Compound  Space group  Theory  Nearest neighbours (Se–Se) [Å]  Nearest neighbours (Ag–Se) [Å]
orthorhombic AgSe2  Pnnm, #58  DFT-r2SCAN  2.31  2.75